Calculated properties

When scheelite-type GdAsO₄ is calculated with PBEsol, the directionally averaged hole effective mass (harmonic mean) is 1.892 mₑ and the maximum spin magnetic moment on a single atom is 6.888 Bohr magnetons. We ran LDA on monoclinic benzene (C₆H₆) (under an applied pressure of 2 GPa) (remark: doubtful) and found that its directionally averaged hole effective mass (harmonic mean) is 1.856 mₑ. When NaAlO₂ [P6₃/mmc, hexagonal] (with the lattice vectors of AgAlO₂) is calculated with r2SCAN, the directionally averaged hole effective mass (harmonic mean) is 1.088 mₑ. We ran r2SCAN on Hf3SnS5Se3 [P3m1] and found that its directionally averaged hole effective mass (harmonic mean) is 0.586 mₑ. We ran GFN1-xTB (tight binding) on SiN₂ [Pa3̄, cubic] (-2.4% [001] uniaxial strain) (remark: doubtful) and found that its directionally averaged hole effective mass (harmonic mean) is 1.192 mₑ. We ran optB88-vdW on Rb₂GeBr₃Cl₂I [P1, triclinic] and found that its directionally averaged hole effective mass (harmonic mean) is 0.876 mₑ and its median optical transition energy is 5.290 eV. When K₂SrPbI₆ [Fm3̄m, cubic] (with the lattice vectors of K₂CaPbI₆) is calculated with MS-B86bl, the directionally averaged hole effective mass (harmonic mean) is 0.780 mₑ. When Na₃Cu₃As₂Se₂S₆ [P1, triclinic] is calculated with PBEsol (remark: doubtful), the directionally averaged hole effective mass (harmonic mean) is 0.693 mₑ. When AgAl₃In₂Se₈ [P4̄, tetragonal] is calculated with r2SCAN, the directionally averaged hole effective mass (harmonic mean) is 0.993 mₑ and the median optical transition energy is 5.644 eV. When Mg₂CuAs₂O₈ [P1̄, triclinic] is calculated with AM05 (remark: doubtful), the directionally averaged hole effective mass (harmonic mean) is 3.384 mₑ. When Na2LaYSe4 [P2/m] is calculated with BLYP, the directionally averaged hole effective mass (harmonic mean) is 0.562 mₑ. When Cs2LiNF6 [Fm-3m] is calculated with WC (remark: doubtful), the directionally averaged hole effective mass (harmonic mean) is 5.334 mₑ.